crystal, space group, case, method, remark, Fermi contact hyperfine parameter a of ¹¹⁵In [MHz], axial hyperfine parameter b for indium-115 (with A∥ = a + 2b) [MHz]
c-In2O3, -, "point defect Na(In), charge -1, spin 1/2, on the In site with 6 O at a mean 2.18 Å, about C1 symmetry, nucleus: In with 6 O at 2.12 to 2.22 Å, 2.16 Å from the atom with the most spin", r2SCAN on HSE06 geometries, this charge is never the stable one; the isotropic part lacks core polarization, -109, -2.30
InGaZnO4, P2/m, "Hf on In's site next to interstitial O, Ga and Zn ordered in rows, charge 0, spin 1/2, on the In site with 6 O at a mean 2.19 Å, about Cs symmetry, nucleus: In with 6 O at 2.13 to 2.28 Å, 3.04 Å from the atom with the most spin, mean of 2 alike", HSE06, this charge is never the stable one; the isotropic part lacks core polarization, -11.4, -0.22